DFT results

Compound, Symmetry, Method, ΔE_f [eV atom⁻¹]
Mg2PbHg4S7, R3m, DFT-HSE06, -0.59